DFT results

When disorder due to antisite defects in zirconium trialuminide (I4/mmm) (D023 phase, LRO parameter η = 0.90, with 1 fully ordered and 0 fully disordered) is calculated with PBEsol, the typical Zr–Zr nearest-neighbor distance is 3.95 Å, the typical shortest Zr–Al distance for each Zr atom is 2.82 Å and the typical Al–Al nearest-neighbor distance is 2.81 Å.
When the etch step *AlH + *H → AlH2(g) (the Al is an adatom, and takes H from the terrace) on Al(111) at a terrace loading of 3.6 H/nm² (1.10 nm² supercell) is calculated with rev-vdW-DF2//r2SCAN+rVV10 (remark: not checked against measurements), the ΔE_rxn before desorption of the products is -0.60 eV.
We ran LAK on r2SCAN geometries on an In atom (bonded to 6 O; 2.97 Å from the defect) at interstitial H (charge -1; as H on metal; nearest metals Ga at 1.8 Å, In at 2.0 Å, Ga at 2.9 Å, In at 2.9 Å and In at 3.0 Å) in amorphous form of InGaZnO4 (remark: such values missed their lab check, which had only other elements; a learned potential made the glass; usually not the lowest form at this charge) and found that its ¹¹⁵In NQCC (C_Q) is -132 MHz.
When the reaction C6H6N* + H2O → aniline + OH* at a full inhibitor layer of aniline (bound by aniline + OH* → C6H6N* + H2O; 3.9 per nm²) on non-crystalline Ta2O5 with 4.7 surface OH groups per square nanometer (10 Pa gas pressure, 1.27 nm² cell) is calculated with transition-state theory on r2SCAN+rVV10 (remark: this method missed its lab check on layers' densities and losses; one patch of a glass that a learned potential made; the slab has a lower form), the Arrhenius parameter E_a for the rate constant from the adsorbed state at 250 °C is 0.50 eV, the log10 of the frequency factor for reaction of the adsorbed molecule in s⁻¹ at 250 °C is 12.3, the lg(k/s⁻¹) for the reaction starting from the adsorbed state, 250 °C is 7.4, the log10 of the reverse rate constant in s⁻¹ at 250 °C is 4.2, the −k_B d ln k_des/d(1/T) of the gaseous product at 250 °C is 1.24 eV and the log10 of the frequency factor for desorption of the gaseous product in s⁻¹ at 250 °C is 18.2.
When the reaction Ru(tmm)(CO)* → Ru(tmm)* + CO* on Ru/Si-terminated CsCl-type RuSi(110) (tmm: trimethylenemethane) is calculated with harmonic transition-state theory on r2SCAN+rVV10//rev-vdW-DF2 (remark: the same calculation in rev-vdW-DF2 missed its lab check on barriers), the log10 of the rate constant of the forward reaction in s⁻¹ at 200 °C is 6.5, the log10 of the rate constant of the forward reaction in s⁻¹ at 300 °C is 7.7, the log10 of the rate constant of the forward reaction in s⁻¹ at 400 °C is 8.4 and the lg(k_rev/s⁻¹) at 300 °C, site-normalised, unit coverages is 10.5.
We ran HSE06 on near-interface trivalent silicon (two Si back bonds, one O back bond), ZrO2/SiO2 bilayer on Si(001) (0.5 Å from the bottom SiO2/Si(001) interface (interface 4), on the Si side) (remark: one site in one model) and found that its net magnetic moment (spin only) in charge state 0 is 1 μB, its length of the shortest bond formed by the Si atom, with O, charge state 0 is 1.64 Å, its atomic charge of Si in the intrinsic atomic orbital basis, charge state 0 is 0.53 e and its Hirshfeld spin on the main spin-bearing atom, Si, q = 0 is 0.59 μB.
We ran r2SCAN (VASP) on indium occupying the silicon site at a fault with the (4,1) stacking sequence on the (0001) plane of carborundum (P63mc) (4H structure, stacking in Zhdanov notation toward the Si-polar face, net charge -1, ΔE = E(site) − E(bulk h site on the polar fault's lower-energy side)) (remark: not checked against measurements; uncertain by about 0.005 eV from the potential step across the fault) and found that its site energy ΔE in a cubic stacking environment, 0.3 Å from the centre of the planar defect towards the cation-terminated face is 0.027 eV, its site energy at 2.2 Å from the fault center toward the anion face (cubic stacking) is 0.097 eV, its E_seg (hexagonal stacking, 2.8 Å from the fault midplane toward the cation face) is -0.069 eV, its site energy at 4.7 Å from the fault center toward the anion face (cubic stacking) is 0.114 eV and its site energy at 9.8 Å from the fault center toward the anion face (cubic stacking) is 0.106 eV.
When an O atom (of a hydroxyl; neighbours Ga at 2.06 Å (which has 5 O), Zn at 2.09 Å (5 O), Zn at 2.10 Å (4 O); H at 0.992 Å; 0.99 Å from the defect) at interstitial H (charge -1; as a hydroxyl; nearest metals Zn at 2.5 Å, Ga at 2.5 Å, In at 2.8 Å, Zn at 2.8 Å and In at 3.0 Å) in amorphous indium gallium zinc oxide with an atomic ratio of In:Ga:Zn = 2:2:1 is calculated with r²SCAN (remark: such values missed their lab check; a learned potential made the glass; metals trap two of the electrons, and in HSE06 such forms are almost never as stable as charge +1), the ¹⁷O quadrupole coupling constant (C_Q) is -4.39 MHz and the η_Q is 0.30.
When a surface Ti atom (bonded to 8 Si, and to F of the adsorbate; 0.1 Å above the adsorbate-free surface's top heavy atom) beside intact adsorbed WF6 on clean (001)-oriented C54 TiSi2 surface (0.64 nm⁻² coverage) is calculated with RPBE ΔSCF on r2SCAN+rVV10 geometries (remark: its lab check passed, but had no case like this; the thin slab distorts; the surface is metastable, as it has a lower form; its calibration, in a metal, may not carry over; at best metastable, as a reacted form is lower), the Fermi-referenced Ti 2p3/2 XPS binding energy calibrated to a single measured peak is 454.25 eV.
When the initial uptake of MoCl5 after the inhibitor p-toluidine (100 Pa; a layer with a one-molecule gap in each cell wherever it stays) on bare Mo(110) vs. a-SiO2 (4.1 OH/nm²) (p_precursor = 10 Pa) is calculated with transition-state theory on optB88-vdW//r2SCAN+rVV10 (no better than guessing on published processes) (remark: r2SCAN+rVV10 missed its lab check on sticking probabilities; first steps on ideal surfaces, not a film's selectivity; one patch of a glass that a learned potential made; the slab has a lower form; this approach missed its lab check on selectivity; uptake on Mo(110) may be too high; uptake on SiO2 may be too low), the log10 of the uptake rate ratio of Mo(110) to SiO2 at 250 °C is 0.0, the log10 of the uptake rate ratio of Mo(110) to SiO2 at 400 °C is 0.4 and the log10 of the uptake rate ratio of Mo(110) to SiO2 at 550 °C is 1.0.
We ran rev-vdW-DF2 on an ordered monolayer of the carboxylic acid C5H10O2 (R-COOH → RCOO* + ½ H2, R = butyl) on clean Ta(110) (4.35 molecules/nm², 1 per cell) (remark: a carboxylate has bent over, and binds through its carbon too) and found that its number of gauche dihedrals in the tail chains is 0 per cell, its average number of bonds between adsorbate and surface, N_b is 9 per molecule, its mean bond length between adsorbate O and surface Ta is 2.32 Å and its mean bond length between adsorbate C and surface Ta is 2.51 Å.
When MgIr3Si7 (R-3c) (r2SCAN structure) is calculated with HSE06 + Boltzmann transport with a constant relaxation time (remark: the same calculation in r2SCAN missed its lab check on Hall coefficients for a constant mean free path), the low-field Hall coefficient R_0 for H ∥ a at T = 295 K is 7.67 ×10⁻¹⁰ m³/C, the low-field ordinary Hall coefficient R_H at 295 K for B ∥ c is 9.75 ×10⁻¹⁰ m³/C and the orientation-averaged normal Hall coefficient at 295 K (low field, negative for n-type conduction) is 8.36 ×10⁻¹⁰ m³/C.
When an extra Bi atom in amorphous TaN (relaxed from the largest voids, mean over sites) is calculated with RPBE on r2SCAN geometries (remark: not checked against measurements; a learned potential made the glass), the solution energy relative to bulk Bi is 2.50 eV.
When the reaction [C2F3O2]* + Mo(CO)6 → [C2F3O2]Mo(CO)5* + CO at a full inhibitor layer of CF3COOH (bound by CF3COOH + OH* → C2O2F3* + H2O; 3.6 per nm²), less one molecule per cell, on non-crystalline Al2O3 with 7.2 surface OH groups per square nanometer (10 Pa gas pressure, 1.11 nm² cell) is calculated with transition-state theory on HSE06-D3(BJ)//r2SCAN+rVV10 (remark: not checked against measurements; one patch of a glass that a learned potential made; the slab has a lower form; with estimated vibrations), the log10 of the net rate per site in s⁻¹ at 150 °C, ignoring competing reactions is -7.3, the log10 of the net rate per site in s⁻¹ at 250 °C, ignoring competing reactions is -5.9 and the log10 of the net rate per site in s⁻¹ at 350 °C, ignoring competing reactions is -4.9.
When dissociative ionization of gaseous GeH2FCl into GeH2Cl + F⁺ + 2 e⁻ by electron impact is calculated with PBE0-D3(BJ)//ωB97X-D3(BJ) (remark: not checked against measurements), the thermochemical threshold at 0 K is 22.64 eV.
When o-HfO2 (Pca2₁, polar) (biaxially strained (0%) (111) film, monodomain state, direction 1 the long axis and direction 3 the polar axis, with P measured from fluorite) is calculated with r2SCAN+rVV10 (remark: not checked against measurements), the d33,eff of a clamped film along the film normal is -1.78 pm/V.